DFT results

Calculations on Rh6Al6SiGe2 [No. 148] with hybrid DFT (HSE06) yield a volume of 15.0 Å³ per atom.
Calculations on KMgSbBr4Cl2 [No. 5] with OFR2 yield a volume of 31.4 Å³ per atom.
Calculations on Pb2Sn2TeSe3 [No. 8] with rev-vdW-DF2 yield a volume of 29.3 Å³ per atom.
Calculations on HfTiZrNi4Si4 [No. 44] with r2SCAN+rVV10 yield a volume of 13.5 Å³ per atom.
Calculations on BeZn3S4 [P-43m] with AM05+U yield a volume of 17.4 Å³ per atom.
With DFT (r2SCAN), we obtain for Sr2NH [No. 164] a volume of 19.7 Å³ per atom.
Calculations on Ta6Al7 [No. 166] with DFT (PBEsol) yield a volume of 15.9 Å³ per atom.
With DFT (PBEsol), we obtain for Zr3TiMoC4 [No. 8] a volume of 12.8 Å³ per atom.
With DFT (r2SCAN), we obtain for Sn2SiGe2 [No. 12] a volume of 22.1 Å³ per atom.
Calculations on GdFe2B2 [No. 139] with DFT (PBEsol) yield a volume of 12.1 Å³ per atom.
With PET-OMAD-S+D3(BJ) (machine-learned potential), we obtain for AuAlClBr3 [No. 1] a volume of 27.8 Å³ per atom.
Calculations on GaAl2PSb2 [No. 44] with PET-OMat-S+D3(BJ) (machine-learned potential) yield a volume of 25.8 Å³ per atom.
Calculations on LaBiO2Se [No. 11] with SevenNet-0 (machine-learned potential) yield a volume of 21.3 Å³ per atom.
Calculations on Mg3RhGa2 [Immm] with DFT (r2SCAN) yield a volume of 17.9 Å³ per atom.
With DFT (r2SCAN), we obtain for Y2Fe3RuAs2P2 [No. 5] a volume of 15.1 Å³ per atom.
Calculations on Pt8SeS7 [No. 1] with DFT (PBEsol) yield a volume of 17.1 Å³ per atom.